Simulation summary

| Formula | Space group | System | Functional | Remark | Energy relative to the P6/mmm order with 60% unlike pairs [meV/atom] |
|---|---|---|---|---|---|
| Pd3InSn2 | P63/mmc, No. 194 | - | r²SCAN | doubtful | 58.12 |
| Ru3GaGe2 | P6/mmm, No. 191 | P6/mmm-type order, 30% pairs of dissimilar atoms | GGA-PBEsol | doubtful: a label or description may not fit the structure that was computed | 81.94 |